Crystal, Case, Method, Remark, Internuclear distance r between the attacked silicon and the nitrogen of the attacking molecule [Å]
a-SiC:H with 42 at.% H (modeled as Si40C44H60), "reaction Si-H + NH3 → Si-NH2 + H2 of one molecule with one Si-H bond, at one 1.5 Å bond picked for a low product, with the attacked Si bonded to 1 H and 3 C, and the leaving H to 1 Si, in the product", r2SCAN+rVV10, the glass is a bond-switching model, 1.77